C<sub>16</sub>H<sub>12</sub>HgN<sub>6</sub>O<sub>4</sub> (P-1, #2) by r²SCAN+rVV10 => E_above_hull 403 meV per atom, E<sub>coh</sub> 4.94 eV atom⁻¹, calculated density 2.27 g/cm3, formation energy E<sub>f</sub> calculated with spin–orbit coupling (SOC) -0.011 eV atom⁻¹